Mg$_2$Cd$_4$Se$_4$TeS (Cm, no. 8)
functional: PET-OMat-S (machine-learned potential)
mean atomic volume: 29.2 A^3/atom